Computed values

compound, symmetry, case, functional, remark, result
PbSn₂Ca₃Te₆, #12, -, HSE06, -, density ρ 5.609 g/cc; ⟨dNN⟩ 3.183 angstrom; unit cell dimension a 14.32 angstrom; b lattice parameter 6.398 angstrom; lattice constant c 9.062 angstrom; conventional unit cell angle β 108.4 degrees
Cu₄Si, #229, -, HSE06, -, ΔHf 0.2 eV per atom
NiTi₂, #139, (001)-plane biaxial strain: +2.4%, HSE06, -, lowest optical-branch frequency at the BZ center (negative for an imaginary mode) 160.1 cm^-1
NbHfN₂, #187, "(3,3) superlattice", r2SCAN, -, density ρ 11.18 g/cc; ⟨dNN⟩ 2.228 angstrom; unit cell dimension a 3.054 angstrom; lattice constant c 16.52 angstrom; average bond length from Nb to its 6 closest atoms 2.231 angstrom; average bond length from Hf to its 6 closest atoms 2.243 angstrom
SnCoCuAu, #156, -, HSE06, -, ΔHf 0.4 eV per atom
FeMn₃Lu₂, #166, -, HSE06, doubtful, ΔHf 0.1 eV per atom
GaInN₂, #115, P = 5 GPa, r2SCAN, -, volume 13 Å³ per atom
AgSeO₃, #11, (001)-plane biaxial strain: +4.5%, MACE-MPA-0 (machine-learned potential), -, strain energy 14.75 meV/atom; mean in-plane stress σ∥ (positive = tensile) 3.403 GPa
InGaPAs, P3m1, +1.6% biaxial strain in the (10-10) plane, r2SCAN, -, strain energy 5.499 meV/atom; mean in-plane stress σ∥ (positive = tensile) 2.225 GPa
In3GaSe3S, Cm, +0.5% uniaxial strain along [001], HSE06+D3(BJ), without LO-TO splitting, maximum zone-center phonon frequency (no LO-TO splitting) 297 cm^-1
Ge3Si, P3m1, +1% biaxial strain in the (0001) plane, evGW0@r2SCAN, -, calculated band gap Eg 0.7 eV
Mo₂MgO₄, #227, -, PET-MAD-S 1.6 (machine-learned potential), without LO-TO splitting, maximum zone-center phonon frequency (no LO-TO splitting) 700 cm^-1
InGa3P4, Amm2, -, GFN1-xTB (tight binding), -, volume 23 Å³ per atom
Cu₂YGeSi, #107, -, PET-OMat-S (machine-learned potential), -, bulk modulus B 108 GPa
ZrRuIrIn, I-4m2, -, HSE06, -, "near-Fermi-level density of states (DOS, window half-width ≈ 0.4 eV) 0.116 states/eV per atom"
Fe₂LaP₂, #139, P = 6 GPa, HSE06, -, "near-Fermi-level density of states (DOS, window half-width ≈ 0.2 eV) 0.366 states/eV per atom"